SrTaOF5 (space group Pmmn, orthorhombic) by r2SCAN → crystal density 5.94 g/cm³, E_compound − E_competing phases 23 meV atom⁻¹, cohesive energy per atom 5.87 eV per atom
Ag13Te (space group Cmcm, orthorhombic) by r²SCAN+rVV10 → total magnetic moment per atom 0.00 Bohr magnetons per atom
Cu3PSe4 (space group I-42m), (101) surface by r²SCAN+rVV10 → surface energy 0.51 J/m^2
Sr2NbO4 (space group I4/mmm, tetragonal), (101) facet by r²SCAN+rVV10 → surface energy 1.04 J/m^2
Cs2CdGeSe4 (space group I-42m, tetragonal) by HSE06+D3 → total magnetic moment per atom 0.00 Bohr magnetons per atom
CuSbSe (space group Cm, monoclinic) by r2SCAN → bulk modulus B_0 50 GPa
Zr3CoAl5 (space group P-3m1, trigonal) by r2SCAN → total magnetic moment per atom 0.00 Bohr magnetons per atom
Mg2PtIn (space group P6_3/mmc, hexagonal), (11-26) facet by r2SCAN → surface energy 1.03 J/m^2
AlWO4 (space group P-421m) by r²SCAN+U → modulus of rigidity (G) 145 GPa, elastic modulus 367 GPa
GdSb17As6S36 (space group Pm, monoclinic) by r²SCAN+rVV10 → crystal density 4.44 g/cm³, E_compound − E_competing phases 26 meV atom⁻¹, cohesive energy per atom 3.36 eV per atom
CaZn2N2 (space group P-3m1), neutral N vacancy, N-rich by r2SCAN → energy of formation 2.25 eV
Na3Sr4AgTe4F4 (space group P-42m) by r²SCAN+rVV10 → atomic volume 23.7 Å^3/atom